Calculated properties

TiNb2Mo3 (Cmmm) was studied in r²SCAN, where its atomic volume equals 16.4 Å3/atom. Measurements on unstrained SnO2 (P42/mnm) find a band gap of 3.5 eV (approximate). rutile SnO2 (P42/mnm) (-3% biaxial strain in the (110) plane, other dimensions held) was studied in RS-DDH, where its calculated band gap equals 4.20 eV. Within r²SCAN, tetragonal NiCu₂ (I4/mmm) (same cell size and shape as PdCu₂) is found to have a mean nearest-neighbour distance of 2.528 angstrom and an average distance from the Ni site to its 14 nearest neighbors of 2.705 angstrom. Within DFT-LDA, orthorhombic Ba₂SiO₄ (Fddd) (same cell size and shape as Sr₂SiO₄) is found to have a calculated lowest direct bandgap of 4.278 eV. Within r2SCAN+SOC, orthorhombic Zr₄Ag₄Al₃Ga (Imm2) (remark: doubtful: it includes the strain energy of another functional's geometry) is found to have a heat of formation of -0.34 eV/atom. trigonal Hf₂SnS₃Se₃ (P3m1) was studied in WC, where its calculated lowest direct bandgap equals 1.079 eV. trigonal Rb₃ClI₂ (P-3m1) was studied in r2SCANh, where its calculated band gap equals 4.90 eV. Within MACE-MPA-0 (machine-learned potential), tetragonal Ti₆In₂C (P4/mmm) is found to have a heat of formation of -0.36 eV/atom.